Calculated properties

ZrSnPt2Se8 (P1), +2% biaxial strain in the (001) plane
functional: DFT-r2SCAN
theoretical E_gap: 0.74 eV

intermetallic CrNi₅Cu₂ (I4/mmm)
functional: PBEsol+SOC
theoretical E_gap: 0.00 eV

intermetallic BaLa₂Pt (R-3m)
functional: DFT-PBEsol
mean atomic volume: 38.7 Å3/atom

CsGeTaS₅ (P-1)
functional: GLLB-SC
remark: doubtful
electron band mass: 0.60 m_0

barium calcium palladium silicide (BaCaPd₂Si₂) (P4mm)
functional: MACE-MPA-0 (machine-learned potential)
single-crystal elastic constant C44: 20.66 GPa
Hill-averaged Poisson ratio: 0.255
longitudinal acoustic velocity (polycrystalline average): 3.353 km s⁻¹
shear sound speed (polycrystalline): 1.923 km s⁻¹
Θ_D (elastic): 221.9 K

Bi₂Sb₂STe₅ (R3m), [11-20] axis strained by +2%, remaining dimensions unchanged
functional: HSE06+D3
theoretical E_gap: 0.75 eV

CoAg2CuSn4 (P3m1)
functional: DFT-r2SCAN
density ρ: 8.375 g/cm^3
average nearest-neighbour interatomic distance: 2.640 Å
cell parameter a: 4.125 Å
c: 10.94 Å
average of the 8 shortest interatomic distances from the Ag site: 2.849 Å

copper calcium aluminum selenide (CuCaAlSe₃) (Cm)
functional: DFT-r2SCAN
remark: doubtful
hole eff. mass (directional harmonic avg.): 0.853 m_0

SrAg₂GeS₃Se (P2)
functional: PBEsol+D3
electron band mass: 0.22 m_0

KAuCdSe2 (P2/c)
functional: DFT-PBEsol
lowest zone-centre optic mode frequency (negative when imaginary): 13.42 1/cm

CsFeSb (P4/nmm), at 8 GPa
functional: mBEEF
mean atomic volume: 26.0 Å3/atom

intermetallic Co₂FeGa (Fm-3m)
functional: MGGAC
DOS near E_F (about ±0.2 eV): 0.428 states/eV per atom
avg. Fermi velocity v_F: 4.508 10⁵ m/s
spin polarisation in the vicinity of the Fermi level: -14.31 %
maximum spin magnetic moment on a single atom: 2.972 μ_B

CsCdCl₂Br (P4/mmm)
functional: CAM-B3LYP
compression modulus: 32 GPa

SiCl₃ (R-3), under biaxial strain of -0.8% in the (0001) plane
functional: optB88-vdW
mean atomic volume: 27.0 Å3/atom

intermetallic CrCo₁₂Sn₃ (P4/mmm)
functional: DFT-PBEsol
remark: doubtful
ΔH_f: 0.06 eV atom⁻¹

IrMn8 (I4/mmm), on the lattice of IrNi8
functional: DFT-PBEsol
single-crystal elastic constant C44: 199.7 GPa
Hill-averaged Poisson ratio: 0.285
longitudinal acoustic velocity (polycrystalline average): 6.953 km s⁻¹
shear sound speed (polycrystalline): 3.815 km s⁻¹
Θ_D (elastic): 571.6 K